Computed values

An ordered alloy with Mo on 1 of 8 Ti sites in titanium nitride (space group Fm-3m) (neutral Ti7MoN8 cell of symmetry Fm-3m) was studied in r2SCAN meta-GGA, where its mean lattice constant a (of the host's cell) equals 4.241 Å.

An ordered alloy with Bi on 1 of 16 Ge sites in Ge (space group Fd-3m) (neutral Ge15Bi cell of symmetry F-43m) was studied in RPBE, where its mean lattice constant a (of the host's cell) equals 5.945 Å.

Within r2SCAN meta-GGA, an ordered alloy with Sb on 1 of 16 Mo sites in molybdenum (space group Im-3m) (neutral Mo₁₅Sb supercell, space group Pm-3m) is found to have a mean lattice constant a (of the host's cell) of 3.167 Å.

An ordered alloy with Bi on 1 of 8 As sites in GaAs (space group F-43m) (neutral Ga8As7Bi cell of symmetry F-43m) was studied in RPBE, where its mean lattice constant a (of the host's cell) equals 5.899 Å.

An ordered alloy with Hf on 1 of 16 Cu sites in copper (space group Fm-3m) (Cu₁₅Hf (charge state 0, space group Im-3m)) was studied in RPBE, where its mean lattice constant a (of the host's cell) equals 3.738 Å.

Within RPBE, an ordered alloy with Se on 1 of 16 W sites in W (space group Im-3m) (neutral W15Se cell of symmetry Pm-3m) is found to have a mean lattice constant a (of the host's cell) of 3.196 Å.